Crystal	Symmetry	System	Theory	Cubic forces at classical thermal displacements percent of harmonic	Four phonon percent of heat carrying phonons scattering	Tunnelling percent of conductivity
La₃(TeO₆)(BO₃)	P6₃	at T = 600 K	r²SCAN	19	12	31